Simulation summary

bare Ta(110), reaction SiH3* → SiH2* + H* (further dissociation; following SiH4 → SiH3* + H*; the grafted Si is bonded to three Ta of the surface), 1.23 nm² cell by rev-vdW-DF2//r2SCAN+rVV10 (remark: not checked against measurements) => reaction energy -0.51 eV, reaction energy (to the product, at the best site found) -0.90 eV
RhH(CO)4 adsorbed on Rh(111) precovered with 10.2 O per nm², 1.57 nm² cell by rev-vdW-DF2 (remark: this method missed its lab check on clean surfaces; it may split as it lands; a bond is so stretched that an adsorbate may be little more than its pieces; an adsorbed state may be short-lived; the clean surface was searched harder than the layer; the clean surface's cell may differ in width) => change in adsorption energy from the clean surface (positive if weaker) 2.15 eV
amorphous In-Ga-Zn-O (In:Ga:Zn = 2:3:1), In atom (bonded to 5 O; to 6 O without the defect; 2.50 Å from the defect) at an O vacancy holding one H (charge +1; as H on metal; the missing O was bonded to 2 In and 2 Ga; nearest metals In at 2.1 Å, Ga at 2.2 Å, Ga at 2.4 Å, In at 2.5 Å and Zn at 2.9 Å) by LAK on r2SCAN geometries (remark: such values missed their lab check, which had only other elements; a learned potential made the glass) => quadrupole coupling C_Q of ¹¹⁵In -254 MHz
bixbyite In2O3 (Ia-3), Sn on In's site next to a vacancy of In, on the In site with 6 O neighbours at a mean 2.18 Å and the In site with 6 O neighbours at a mean 2.19 Å, net spin 2 μB at charge +2 and 1 μB at charge +1 by hybrid DFT (HSE06) => transition level above valence band (+2/+1) 0.59 eV, transition level below conduction band (+2/+1) 2.02 eV
the reaction SiF2I* → SiFI* + F* on Si/Ti-terminated Ti5Si3(0001) by r2SCAN+rVV10//rev-vdW-DF2 (remark: the same calculation in rev-vdW-DF2 missed its lab check; run without spin, with rev-vdW-DF2's change with spin added; the program warned about an electronic state; the barrier may be too low, as DFT didn't follow the whole path) => activation barrier from the adsorbed reactant 0.65 eV
the reaction CH3CNCH2* → CH3CN* + CH2* on Ni/Si-terminated NiSi(010) (axes b < a < c) by optB88-vdW//rev-vdW-DF2 (remark: not checked against measurements) => reaction energy (each species adsorbed separately) -0.52 eV
dissociation of WF$_{6}$* into WF$_{5}$* and F* on the Si-terminated (112) surface of tetragonal WSi$_{2}$ precovered with 14.5 F atoms/nm², cell cross-section 1.24 nm^2 by harmonic transition-state theory on rev-vdW-DF2 (remark: this method missed its lab check on clean surfaces' barriers; the barrier may be too high, as the path starts above the reactants' lowest state; the surface itself rearranges; counts from the reactant's rearranged layer; the top may be too high, as its layer is in a higher form than the reactant's; may include a further rebuilding of the surface; no saddle, and the path may rise further; may be too fast, as any rise to the separated fragments isn't counted) => log10 of the reaction probability per collision from the gas (300 °C, if the layer doesn't block it) -10.8
Al3Hf (I4/mmm), stoichiometric crystal, D022 structure by RPBE + transition-state theory with r2SCAN vibrations (remark: the same calculation in r2SCAN missed its lab check on diffusion in compounds; a lower path may exist) => Arrhenius activation energy at 300 °C of the net-transport (not tracer) diffusivity of whole formula units (along c) 4.24 eV, log10 of the net-transport (not tracer) diffusivity of whole formula units in cm²/s at 100 °C (along c) -57.0, log10 of the net-transport (not tracer) diffusivity of whole formula units in cm²/s at 300 °C (along c) -37.1, log10 of the net-transport (not tracer) diffusivity of whole formula units in cm²/s at 400 °C (along c) -31.6
hydroxyl-terminated hexagonal La$_{2}$O$_{3}$(0001) with a surface OH density of 10.0 nm⁻², surface O atom (bonded to 2 H and 2 La; donating an H bond to F, donating an H bond to O; 0.2 Å above the adsorbate-free surface's top heavy atom) beside the adsorbed product of the step O-H* + WF6 → O-WF5* + HF, adsorbed at an areal density of 0.83/nm² by r2SCAN ΔSCF on r2SCAN+rVV10 geometries (remark: its lab check passed, but had no case like this; one of several forms of this termination; the surface is metastable, as it has a lower form; the product may have lower forms; a little less sure, as it converged slowly) => core-level O 1s binding energy (from the vacuum level of the adsorbate-free surface, calibrated to one measured line) 536.14 eV
cubic yttrium oxide (Ia$\bar{3}$), O interstitial, M$_{tot}$ = 1 μ_B at q = +1, M$_{tot}$ = 0 μ_B at q = 0 by hybrid DFT (HSE06) (remark: the host also self-traps holes; from an extrapolated curve; such barriers missed their lab check, and real ones can be far lower) => classical capture barrier from the configuration-coordinate curves (hole capture at charge 0) 0.07 eV, Marcus capture barrier (hole capture at charge 0) 0.07 eV
Si(111)–OH (one Si–OH bond on each surface Si), reacted MoO2Cl2 (split into Cl2MoO (on O) and O (on Si)), adsorbed at an areal density of 0.87/nm² by r2SCAN on r2SCAN+rVV10 geometries (remark: an idealized termination; other products may be lower) => shift of the vacuum level by the adsorbate (relative to the adsorbate-free surface) 1.49 eV
O vacancy in the interface region of SiO$_{2}$ on relaxed Si$_{0.25}$Ge$_{0.75}$(001), 3.1 Å deep in the a-SiO$_{2}$ layer measured from interface 1, bonded to 2 Si by hybrid DFT (HSE06) (remark: one site in one model; this method missed its lab check) => isotropic Si-29 hyperfine coupling of the atom with the most spin (charge state +1) -1226.8 MHz
amorphous In-Ga-Zn-O (In:Ga:Zn = 10:1:1), O atom (bonded to 2 In and 1 Ga; 2.02 Å from the defect) at interstitial H (charge -1; as a hydroxyl; nearest metals Ga at 2.7 Å, Zn at 2.7 Å, In at 2.8 Å, In at 3.0 Å and In at 3.2 Å) by HSE06 on r2SCAN geometries (remark: such values missed their lab check; a learned potential made the glass; it may ionize in a larger cell; metals trap two of the electrons, and in HSE06 such forms are almost never as stable as charge +1; includes a lasting rearrangement of the glass) => quadrupole coupling C_Q of ¹⁷O 4.19 MHz
Si$_{2}$H$_{6}$* → 2 SiH$_{3}$* on Cp-precovered Mo(110) (2.3 Cp/nm²), cell cross-section 1.75 nm^2 by r2SCAN+rVV10//rev-vdW-DF2 (remark: the same calculation in rev-vdW-DF2 missed its lab check on clean surfaces' barriers; the path may rise further; only an estimate, as no saddle converged; the top lies below the separated reactants or products) => reverse activation barrier from the separately adsorbed products 4.64 eV
amorphous In-Ga-Zn-O (In:Ga:Zn = 2:1:2), In atom (with a share of the trapped electrons; neighbours O at 2.11, 2.13, 2.14 and 2.39 Å; nearest metal Ga at 3.00 Å; 1.9 Å from the defect) at an O vacancy (charge 0; the missing O was bonded to 2 In and 2 Ga; nearest metals In at 1.9 Å, Ga at 2.1 Å, Ga at 2.2 Å, In at 2.4 Å and Zn at 2.9 Å) by DFT (r2SCAN) (remark: such values missed their lab check, which had only other elements; a learned potential made the glass; it may ionize in a larger cell) => quadrupole coupling C_Q of ¹¹⁵In -72 MHz, field-gradient asymmetry η 0.32
Al(CH$_{3}$)ClF* → Al(CH$_{3}$)Cl* + F* over the clean Al-terminated D023-ZrAl$_{3}$(110) surface by rev-vdW-DF2 => Al-F distance in the transition state (breaking bond) 3.36 Å, magnitude of the transition state's imaginary frequency (rigid slab) 77 cm-1, net Bader charge on the adsorbate in the transition state -1.43 e, zero-point correction to the forward barrier -0.02 eV
amorphous Ga-Zn-O with Ga:Zn = 5:1, Ga atom (neighbours O at 1.81, 1.90, 1.91, 1.94 and 2.15 Å; nearest metal Ga at 2.94 Å; 3.14 Å from the defect) at an O vacancy holding one H (charge 0; as H on metal; the missing O was bonded to 2 Ga and 1 Zn; nearest metals Ga at 1.6 Å, Zn at 2.1 Å, Ga at 2.8 Å, Ga at 3.1 Å and Ga at 3.2 Å) by HSE06 on r2SCAN geometries (remark: a learned potential made the glass; this form is never the stable one in HSE06) => net s spin on the atom (in its PAW sphere) 0.003 electrons, net p spin on the atom (in its PAW sphere) 0.001 electrons, net d spin on the atom (in its PAW sphere) 0.000 electrons
the gas-phase dissociation W(CO)4(py) → W(CO)4 + pyridine, py: pyridine by r2SCAN-D4//ωB97X-D3(BJ) (remark: not checked against measurements) => bond dissociation energy at 0 K 1.82 eV
zincblende indium phosphide (F$\bar{4}$3m), complex of a Be substitutional on In and P on the In site, charge 0, Cs symmetry, local vibrational mode: the 5th highest of 13 found about its light atoms by DFT (r2SCAN) (remark: further local modes may be missing; may lie within the host's longitudinal optical band) => harmonic wavenumber 357 cm-1
reaction of H$_{3}$PO$_{4}$ with the titanium silicate model compound Ti(OH)$_{3}$-OSi(OH)$_{3}$ to break the Ti–O bond under aqueous conditions, pathway with the entering group first bound to the metal, at 1 M etchant with 3 more explicit waters by LC-ωPBE-D3(BJ)/SMD//B3LYP-D4 (remark: this method missed its lab check; includes the metal's uptake of water; the metal may hold too few waters; forms with a further bridge, which can be much lower, were left out) => Gibbs energy of the reactant complex relative to the separated reactants (25 °C) -15.4 kJ/mol, Gibbs energy of the first intermediate relative to the separated reactants (with the bond whole and a new group other than water on the metal, 25 °C) -35.9 kJ/mol, Gibbs energy of the second transition state relative to the separated reactants (Ti-O forms, 25 °C) -4.0 kJ/mol, Gibbs energy of the second intermediate relative to the separated reactants (with the bond whole and a new group other than water on the metal, 25 °C) -36.2 kJ/mol, Gibbs energy of the third transition state relative to the separated reactants (H transfer, 25 °C) -10.3 kJ/mol
nickel disilicide (Fm$\bar{3}$m), cubic fluorite phase, [110] tensile loading, zero lateral and shear stresses by DFT (r2SCAN) (remark: past the first instability in r2SCAN) => true tensile stress (at 17.5% tensile strain) 21.0 GPa, true tensile stress (at 20% tensile strain) 22.5 GPa, true tensile stress (at 22.5% tensile strain) 23.2 GPa, true tensile stress (at 25% tensile strain) 22.8 GPa, true tensile stress (at 27.5% tensile strain) 19.2 GPa
wurtzite ZnS with 16.7% Cd on the cation sublattice, stress-free, single Zn$_{40}$Cd$_{8}$S$_{48}$ special quasirandom structure, lowest-barrier path found without constraints for polarization reversal in 48 formula units by r2SCAN+rVV10 (remark: not checked against measurements) => switching barrier 83.2 meV per formula unit
the reaction Zr(CH3O)(MeCp)2(CH3)* → Zr(CH3O)(MeCp)2* + CH3* on Si-terminated ZrSi2(021) (axes c < a < b) by RPBE//rev-vdW-DF2 (remark: only an estimate, as no saddle converged) => activation barrier from the adsorbed reactant 0.01 eV, energy of the transition state relative to the gas-phase reactant 0.07 eV
CH2OH adsorbed on Ir(211) precovered with 9.1 CO per nm², 1.09 nm² cell by rev-vdW-DF2 (remark: this method missed its lab check on clean surfaces; the layer rearranges into a higher form than its reference, and a lower one may exist; an adsorbed state may be short-lived) => change in adsorption energy from the clean surface (positive if weaker) 1.05 eV